At the RPBE//r²SCAN+rVV10 level, the removal of one surface atom as NH3(g) on AlN(10-10), with one OH on each top Al and one H on each top N, after adsorbing 6.5 HCl per nm² (0.93 nm² cell) (remark: not checked against measurements; a rebuilt layer, which a real surface needn't reach; an upper bound; the starting surface has a lower form) shows a removal energy (at the easiest site found, with any ligands taken from the surface) of 1.47 eV.
According to r²SCAN on HSE06 geometries, F substituting for O in zircon-type HfSiO4 (charge 0, spin 1/2, about Cs symmetry, nucleus: O with 1 Si at 1.64 Å and 2 Hf at 2.10 to 2.29 Å, 2.85 Å from the atom with the most spin, mean of 2 alike) (remark: this charge is never the stable one) has a net spin on the atom (in its Voronoi cell) of 0.074 electrons.
At the harmonic transition-state theory on rev-vdW-DF2 level, the elementary step Al(CH3)3F* + TiF3* → Al(CH3)2F* + Ti(CH3)F3* on the Al-terminated (110) surface of γ-TiAl (remark: this method missed its lab check on barriers; a lower minimum lies just before the saddle) shows a log10 of the forward rate constant in s⁻¹ (200 °C, per site at unit coverages) of 6.6, a log10 of the forward rate constant in s⁻¹ (300 °C, per site at unit coverages) of 7.7 and a log10 of the forward rate constant in s⁻¹ (400 °C, per site at unit coverages) of 8.4.
According to TASK, an O vacancy near the interface of amorphous Al2O3 on bixbyite In2O3(001) (5.2 Å into the amorphous Al2O3 from interface 1) (remark: one site in one model; shallow levels aren't counted; the defect moves or rebonds away from this site; a nearby site is lower; a lower state of another sort isn't counted; a lower structure may be missing) has a stable charge with the Fermi level at the VBM of bixbyite In2O3 of 2 e and a stable charge with the Fermi level at the CBM of bixbyite In2O3 of 1 e.
At the HSE06 on r²SCAN+rVV10 geometries level, tetragonal (P42/nmc) HfO2 with Si on 12.5% of the cation sites, with the dopants filling adjacent cation planes in turn, normal to the polar phase's a axis (stress-free, Hf28Si4O64 cell) (remark: not checked against measurements; the tetragonal cell is distorted, and is tetragonal only on average) shows a calculated band gap (counting any defect levels) of 6.1 eV.
According to transition-state theory on r²SCAN+rVV10, the reaction Si-C + H2 → Si-H + H-C of one molecule with one Si-C bond in hydrogenated amorphous silicon carbonitride (a-SiCN:H, 39 at.% H, Si36N22C28H54 cell) (at one 1.85 Å bond picked as typical, with the attacked Si bonded to 1 H, 1 N and 2 C, and the leaving C to 1 H and 3 Si at angles of 106°, 110° and 116° to the bond) (remark: not checked against measurements; the glass is a bond-switching model; other bonds change too; no tunnelling or back reaction) has a log10 of the prefactor in s⁻¹ (including the zero-point term, 25 °C) of 10.5, a log10 of the rate constant in s⁻¹ (once the molecule is beside the bond, 400 °C) of -13.6, a log10 of the rate per bond in s⁻¹ (in equilibrium with the gas at 1 bar, 400 °C) of -17.4, a log10 of the prefactor in s⁻¹ (including the zero-point term, 400 °C) of 10.4, a log10 of the rate constant in s⁻¹ (once the molecule is beside the bond, 900 °C) of -3.6 and a log10 of the rate per bond in s⁻¹ (in equilibrium with the gas at 1 bar, 900 °C) of -7.3.
According to rev-vdW-DF2, Ta((CH3)3CN)(N(CH3)2)(NH3) adsorbed on N-terminated ε-TaN(10-11) has a shortest bond from adsorbate Ta to surface N of 2.13 Å, a shortest bond from adsorbate Ta to surface Ta of 2.77 Å, a shortest bond from adsorbate N to surface Ta of 2.06 Å, a longest C-C bond length within the adsorbate of 1.54 Å, a longest Ta-N bond length within the adsorbate of 2.23 Å and a longest C-N bond length within the adsorbate of 1.49 Å.
According to scalar-relativistic r²SCAN, an isolated pair of neutral F and Tl atoms (lowest electronic state found) has an energy of the next electron configuration found above the lowest (1.1 Å apart) of 0.64 eV and an energy of the next electron configuration found above the lowest (1.2 Å apart) of 0.56 eV.
According to LAK on r²SCAN geometries, a Zn atom (bonded to 4 O; 2.49 Å from the defect) at interstitial H (charge -1; as a hydroxyl; nearest metals Zn at 2.5 Å, Zn at 2.5 Å, In at 2.6 Å, In at 2.9 Å and In at 3.0 Å) in amorphous In-Ga-Zn oxide (In:Ga:Zn = 4:2:3) (remark: such values missed their lab check; a learned potential made the glass; it may ionize in a larger cell; metals trap two of the electrons, and in HSE06 such forms are almost never as stable as charge +1) has a quadrupole coupling C_Q of ⁶⁷Zn of 42.2 MHz.
According to r²SCAN+rVV10, the reaction Mo(CO)6 → Mo(CO)5* + CO* at a full inhibitor layer of 1,3-dimethylimidazol-2-ylidene (bound by IMe → C5H7N2* + ½ H2; 3.4 per nm²) on bare W(110) slab (1.48 nm² cell) (remark: other bonds change too) has a reacting Mo-C distance at the transition state of 2.18 Å, a reacting Mo-W distance at the transition state of 4.46 Å and a reacting C-W distance at the transition state of 3.08 Å.
According to PBEsol on rescaled r²SCAN geometries, a free-standing 0.84 nm diameter [100] nanowire of RhSi in P213 (20 atoms per repeat, as Rh10Si10, 300 K, current along the wire) (remark: not checked against measurements) has a ballistic conductance (Fermi level shifted by -0.2 eV) of 2.82 G₀, a ballistic conductance (Fermi level shifted by -0.1 eV) of 1.85 G₀, a ballistic conductance (Fermi level shifted by +0.1 eV) of 2.12 G₀ and a ballistic conductance (Fermi level shifted by +0.2 eV) of 2.76 G₀.
At the LAK on r²SCAN geometries level, an O atom (neighbours In at 2.09 Å (which has 3 O), In at 2.20 Å (5 O), In at 2.30 Å (6 O); 3.23 Å from the defect) at an O vacancy (charge 0; the missing O was bonded to 3 In and 1 Ga; nearest metals In at 1.5 Å, In at 2.1 Å, In at 2.4 Å, Ga at 2.8 Å and In at 3.7 Å) in InGaZnO4 (amorphous, quench rate = 270 K/ps) (remark: such values missed their lab check; a learned potential made the glass) shows a quadrupole coupling C_Q of ¹⁷O of 4.18 MHz and a field-gradient asymmetry η of 0.86.
According to hybrid DFT (HSE06), Cu on Hf's site in HfZrO4 in Pc (polar orthorhombic phase, Hf and Zr in alternate (001) planes, charge -2, spin 1/2, about C1 symmetry, nucleus: O with 1 Hf at 2.11 Å, 2 Zr at 2.12 to 2.21 Å and 1 Cu at 2.19 Å, 2.19 Å from the atom with the most spin) has a net p spin on the atom (in its PAW sphere) of 0.037 electrons.
At the r²SCAN+rVV10 level, the reaction B-C + H2 → B-H + H-C of one molecule with one B-C bond in amorphous SiBCN with 8% H (modelled as Si28B24N54C8H10) (at one 1.64 Å bond picked for a low transition state, with the attacked B bonded to 1 N and 2 C, and the leaving C to 2 B and 2 Si at angles of 91°, 117° and 121° to the bond, in the product) (remark: the glass is a bond-switching model) shows a Bader charge of the attacked B of 1.98 e, a Bader charge of the leaving C of -2.04 e, a Bader charge of the molecule's attacking H of -0.63 e and a Bader charge of the transferred H of 0.02 e.
According to r²SCAN ΔSCF, an O atom (neighbours Zn at 1.87 Å (which has 4 O), Zn at 1.89 Å (4 O), Zn at 1.89 Å (5 O); 1.98 Å from the defect) at an O vacancy (charge +2; the missing O was bonded to 1 Ga and 3 Zn; nearest metals Zn at 1.8 Å, Zn at 2.3 Å, Zn at 2.3 Å, Ga at 2.3 Å and Ga at 3.2 Å) in amorphous 1:1:4 indium-gallium-zinc oxide (remark: not checked against measurements; a learned potential made the glass; includes a lasting rearrangement of the glass; without the cell's charged background, about 0.2 eV higher per unit of positive charge) has a core-level O 1s binding-energy shift (relative to its element's mean in the defect-free film) of -0.69 eV.
According to PBEsol on r²SCAN geometries, Ti on Ru's site at the top of the slip by 1/3[1-100] on (0001) in Ru in P63/mmc (remark: not checked against measurements) has a segregation energy (on the site nearest the fault plane, negative if bound) of -0.361 eV.
According to r²SCAN with a full core hole, an O atom (neighbours Zn at 1.97 Å (which has 4 O), In at 2.11 Å (5 O), In at 2.16 Å (6 O), In at 2.52 Å (6 O)) in amorphous In-Ga-Zn oxide (In:Ga:Zn = 5:1:3) (defect-free, quenched sample 1, 1 eV broadening, energy scale calibrated to ZnO's measured peak) (remark: such values missed their lab check; a learned potential made the glass) has an onset of the O K-edge absorption (where the cross-section reaches 0.25 Mb) of 531.60 eV, a centroid of the O K-edge absorption (over 528 to 548 eV) of 538.24 eV, a peak energy of the O K-edge absorption (1st of 3 peaks) of 533.2 eV, a peak energy of the O K-edge absorption (2nd of 3 peaks) of 535.6 eV and a peak energy of the O K-edge absorption (3rd of 3 peaks) of 545.9 eV.
According to rev-vdW-DF2, an adlayer of C6H6 on Al-terminated Al3Ti(110) (1.87 nm² cell) (remark: not checked against measurements; at best metastable in rev-vdW-DF2; a forced packing, past saturation) has a mean adsorption energy per adsorbate (negative if bound) (4.3 per nm²) of 1.01 eV.
According to HSE06-D3//r²SCAN+rVV10, trisilylamine adsorbed on hydroxylated rutile SnO2(110), with 4.7 terminal OH and 4.7 bridging OH per nm² (coverage 0.78 per nm², intact) (remark: not checked against measurements; depends on the slab's thickness; at best metastable, as a reacted form is lower in r2SCAN+rVV10) has an adsorption energy (negative if bound) of -0.65 eV.
According to transition-state theory on r²SCAN+rVV10 with PBEsol's prefactor, a single Rh adatom at an Si-substituted A-type step of Rh(111), with every second edge atom replaced by Si (remark: this method missed its lab check on barriers; the adatom is metastable, as it's lower once it enters or rearranges the surface; the slab's magnetism may be an artefact; the added element's arrangement is assumed; the prefactor is assumed, and may be tenfold off; only a scale, as the barrier is under 3 kT) has a rate per path of descending the step by exchange (25 °C) of 1.5e+11 s⁻¹, a rate per path of descending the step by exchange (100 °C) of 2.5e+11 s⁻¹, a rate per path of descending the step by exchange (250 °C) of 4.6e+11 s⁻¹ and a rate per path of descending the step by exchange (400 °C) of 6.5e+11 s⁻¹.
At the rev-vdW-DF2//r²SCAN+rVV10 level, the reaction HF(g) → F(surface) + 1/2 H2(g) on clean Al(100) surface after uptake of 3.1 F atoms/nm² (1.27 nm² cell) (remark: r2SCAN+rVV10 missed its lab check; a rebuilt layer, which a real surface needn't reach) shows a mean reaction energy (from zero up to this coverage) of -1.74 eV.
At the HISS level, S substituting for O in monoclinic HfO2 in P2_1/c, No. 14 (on the O site with 3 Hf neighbours at a mean 2.08 Å, net spin 0 μB at charge 0 and 1 μB at charge -1) (remark: such values missed their lab check) shows a relaxation energy (charge 0, from the geometry of charge -1) of 1.00 eV, a Huang Rhys factor (charge 0, from the geometry of charge -1) of 26, an effective phonon energy (charge 0, along the 0/-1 configuration coordinate) of 32 meV and an effective phonon energy (charge -1, along the 0/-1 configuration coordinate) of 28 meV.
At the DFT-PBEsol level, tetragonal CsAgCl3 in I4/mmm, No. 139 (r2SCAN structure) (remark: without dispersion, so weakly bound layers or chains may lie too far apart) shows a product ρλ of resistivity and mean free path (constant mean free path, along a) of 53.5 ×10⁻¹⁶ Ω m², a product ρλ of resistivity and mean free path (constant mean free path, along c) of 135 ×10⁻¹⁶ Ω m² and a product ρλ of resistivity and mean free path (constant mean free path, from the conductivity's mean over directions) of 67.0 ×10⁻¹⁶ Ω m².
At the DFT-PBEsol level, interstitial fluorine at the Σ = 9 (221)[1-10] symmetrical tilt grain boundary in RuAl with the CsCl structure (one solute atom per 0.80 nm²) (remark: not checked against measurements) shows a Rice-Wang change in the work of separation per solute atom (negative if embrittling) (solute at its most stable site on either fracture surface) of -2.53 eV.